Simulation summary

bismuth copper oxide (BiCuO2) (P21/m); HSE; ion-clamped dielectric constant: 5.59; refr. index: 2.36; optical birefringence: 0.288; reflectance in the transparent region below the gap: 0.164; αe: 9.06 Å³ per formula unit
6H-Ba3NiRu2O9, at T = 600 K; r²SCAN+U; median mean free path (MFP) of heat-conducting phonons: 11 nm; v_median of heat-carrying phonons: 2.7 km s⁻¹; median relaxation time τ of the heat carriers: 4.0 ps